* FeCoNi6 [Cmcm], -0.5% biaxial strain in the (010) plane: HSE06 density of states within about 0.4 eV of the Fermi level 0.330 states/eV per atom, spin polarisation near the Fermi level -38.71 %, largest spin moment on one atom 3.393 μB
* CrNi3Te4 [R3m, rhombohedral], spin spiral with a rotation angle of 120°: PBEsol density of states within about 0.4 eV of the Fermi level 0.826 states/eV per atom, largest spin moment on one atom 0.536 μB
* MoP2 [Pa-3, cubic]: r²SCAN density of states within about 0.4 eV of the Fermi level 0.667 states/eV per atom, spin polarisation near the Fermi level 49.70 %, shear modulus (Hill average) 9.14 GPa, Young's modulus (Hill average) 26.74 GPa, largest spin moment on one atom 1.980 μB, energy relative to the C2/m structure 617.9 meV/atom
* Sr7Bi3O2 [I4/mmm]: TM density of states within about 0.4 eV of the Fermi level 0.409 states/eV per atom
* MnPt7 [I4/mmm], +1.5% uniaxial strain along [001]: r²SCAN density of states within about 0.4 eV of the Fermi level 1.041 states/eV per atom, largest spin moment on one atom 4.145 μB
* Sc3As4 [I-43d, cubic], lattice parameters set to U3As4 values: r²SCAN density of states within about 0.4 eV of the Fermi level 0.734 states/eV per atom
* VW3S7Te [P3m1]: optB86b-vdW density of states within about 0.4 eV of the Fermi level 0.188 states/eV per atom, spin polarisation near the Fermi level -22.48 %, largest spin moment on one atom 0.746 μB
* PuRu2Si2 [Fmmm, orthorhombic], +2.4% (001) biaxial strain: PBEsol (remark: not the ground state) density of states within about 0.4 eV of the Fermi level 1.751 states/eV per atom, largest spin moment on one atom 4.897 μB, energy relative to the unstrained cell 15.96 meV/atom, mean in-plane stress, positive in tension 6.619 GPa
* Pd8In2SnPbSb4 [Cmmm, orthorhombic]: HSEsol density of states within about 0.4 eV of the Fermi level 0.379 states/eV per atom
* V2GaS4 [I41/amd, tetragonal]: EV93 density of states within about 0.4 eV of the Fermi level 0.561 states/eV per atom, largest spin moment on one atom 1.995 μB
* AlB2-type MnB2 [P6/mmm, hexagonal], sheared by +2.25% between the [1-100] and [0001] axes: r²SCAN density of states within about 0.4 eV of the Fermi level 0.144 states/eV per atom, energy relative to the unstrained cell 1.582 meV/atom, shear stress 2.841 GPa
* Nb3Mn5Co3Al [P3m1, trigonal]: OFR2 density of states within about 0.4 eV of the Fermi level 1.202 states/eV per atom